| Crystal | Space group | Method | Lattice constant a [Å] | Lattice constant c [Å] | Density [g/cm³] | Mean distance to the nearest neighbour [Å] |
|---|---|---|---|---|---|---|
| MgSn3O4 | P4mm | rev-vdW-DF2 | 3.870 | 9.575 | 5.147 | 2.147 |